First-principles data

| Formula | Case | Theory | Remark | DOS at the Fermi level in cation layer 1 [per eV per cation] | DOS at the Fermi level in cation layer 2 [per eV per cation] | DOS at the Fermi level in cation layer 3 [per eV per cation] | DOS at the Fermi level in cation layer 4 [per eV per cation] | DOS at the Fermi level in cation layer 5 [per eV per cation] | DOS at the Fermi level in cation layer 6 [per eV per cation] |
|---|---|---|---|---|---|---|---|---|---|
| a shorted capacitor of polar (Pca21) Hf0.5Zr0.5O2 (111) between Pt(111) electrodes | 6 cation planes thick, ordered alloy, fcc Pt strained to fit the film, abrupt single-domain model, polarization counted from cubic fluorite, with Ta in place of all the outermost cations and 1/2 O added for each outermost cation at its top interface, polarized away from the top interface, planes counted from the interface that the polarization points away from | r²SCAN+rVV10 | not checked against measurements; an electrode reconstructed | 0.032 | 0.0014 | 7.3e-05 | 0.00017 | 0.0030 | 0.045 |
| a shorted capacitor of polar (Pca21) Hf0.5Zr0.5O2 (111) between Rh(111) electrodes | 6 cation planes thick, ordered alloy, fcc Rh strained to fit the film, abrupt single-domain model, polarization counted from cubic fluorite, with 1/2 F added for each outermost cation at its top interface, polarized toward the top interface, planes counted from the interface that the polarization points away from | r²SCAN+rVV10 | not checked against measurements; the film became distorted at an interface | 0.047 | 0.0028 | 0.00013 | 0.00012 | 0.0020 | 0.040 |
| a shorted capacitor of polar (Pca21) Hf0.5Zr0.5O2 (111) between Ir(111) electrodes | 6 cation planes thick, ordered alloy, fcc Ir strained to fit the film, abrupt single-domain model, polarization counted from cubic fluorite, with 1/2 O added for each outermost cation at its top interface, polarized away from the top interface, planes counted from the interface that the polarization points away from | r²SCAN+rVV10 | not checked against measurements | 0.018 | 0.0010 | 5.7e-05 | 0.00015 | 0.0031 | 0.060 |
| Pca2_1 ZrO2(111) ferroelectric capacitor with Ag(111) electrodes under short-circuit boundary conditions | N = 6 cation planes, face-centred cubic Ag strained to the film, sharp interfaces, monodomain, P measured from the cubic fluorite phase, planes counted along P | r²SCAN+rVV10 | not checked against measurements; the electrode is strained by up to 6.2% | 0.018 | 0.0010 | 7.5e-05 | 0.00016 | 0.0032 | 0.057 |
| Ru/o-Hf0.5Zr0.5O2/Ru stack in short circuit ((111)-oriented Pca2_1 film, (0001)-oriented metal) | 6 cation planes thick, ordered alloy, hcp Ru strained to fit the film, abrupt single-domain model, polarization counted from cubic fluorite, with Pt in place of the metal of the electrode's first plane at its top interface, polarized away from the top interface, planes counted from the interface that the polarization points away from | r²SCAN+rVV10 | not checked against measurements | 0.028 | 0.0016 | 0.00011 | 0.00036 | 0.0063 | 0.14 |
| W/o-ZrO2/W stack in short circuit ((001)-oriented Pca2_1 film, (110)-oriented metal) | 8 cation planes thick, bcc W strained to fit the film, abrupt single-domain model, polarization counted from cubic fluorite, with 1 O removed for each outermost cation at its top interface, polarized away from the top interface, planes counted from the interface that the polarization points away from | r²SCAN+rVV10 | not checked against measurements | 0.34 | 0.015 | 0.0014 | 0.00012 | 4.6e-05 | 0.00045 |
| Ru/o-HfO2/Ru stack in short circuit ((111)-oriented Pca2_1 film, (0001)-oriented metal) | 6 cation planes thick, hcp Ru strained to fit the film, abrupt single-domain model, polarization counted from cubic fluorite, polarized from bottom to top, with one O vacancy just above cation plane 5 from the bottom (by its place in the cubic fluorite), on a site that is fourfold in the bulk, one per 45 Å², neutral cell, planes counted from the interface that the polarization points away from | r²SCAN+rVV10 | not checked against measurements | 0.12 | 0.0058 | 0.00034 | 0.00069 | 0.0087 | 0.19 |
| W/o-HfO2/W stack in short circuit ((001)-oriented Pca2_1 film, (110)-oriented metal) | 8 cation planes thick, bcc W strained to fit the film, abrupt single-domain model, polarization counted from cubic fluorite, with 1/2 N added for each outermost cation at its top interface, polarized away from the top interface, planes counted from the interface that the polarization points away from | r²SCAN+rVV10 | not checked against measurements | 0.069 | 0.0039 | 0.00016 | 1.5e-05 | 5.2e-05 | 0.00065 |
| wurtzite Al0.67Sc0.33N(0001) film sandwiched between Ti-terminated TiN(111) electrodes under short-circuit conditions | 8 cation planes thick, ordered alloy with zigzag chains of the rarer cation, rock-salt TiN strained to fit the film, abrupt single-domain model, with Al in place of all the outermost cations at its top interface, polarized away from the top interface, planes counted from the interface that the polarization points away from | r²SCAN+rVV10 | not checked against measurements; the electrode is strained by up to 5.6% | 0.025 | 0.0080 | 0.00061 | 9.2e-05 | 0.00020 | 0.0011 |
| shorted capacitor of polar (Pca21) Hf0.5Zr0.5O2 (001) on Ti-ended TiN(111) and under Ta(110) | 8 cation planes thick, ordered alloy, rock-salt TiN and bcc Ta strained to fit the film, abrupt single-domain model, polarization counted from cubic fluorite, polarized toward the top interface, planes counted from the interface that the polarization points away from | r²SCAN+rVV10 | not checked against measurements | 0.20 | 0.0087 | 0.00091 | 8e-05 | 8.5e-05 | 0.0011 |
| FE KNbO3 (tetragonal, P4mm, (001) orientation) between the Ru-terminated faces of two RuAl(001) electrodes shorted together | 16 cation planes thick, ending in NbO2 below and KO above, CsCl-type RuAl strained to fit the film, abrupt single-domain model, polarized away from the top interface, planes counted from the interface that the polarization points away from | r²SCAN+rVV10 | not checked against measurements; the electrode is strained by up to 5.8% | 0.091 | 0.10 | 0.0016 | 0.010 | 9.8e-05 | 0.0019 |
| shorted PbTiO3-based FeCAP (P4mm phase, (001) orientation) with Al(001) electrodes | 16 cation planes thick, TiO2 bottom and PbO top terminations, fcc Al coherently strained to the film, atomically sharp monodomain model, upward polarization (toward the top interface), layer index counted from the interface P points away from | r²SCAN+rVV10 | not checked against measurements | 0.47 | 0.0081 | 0.31 | 0.0019 | 0.14 | 0.00058 |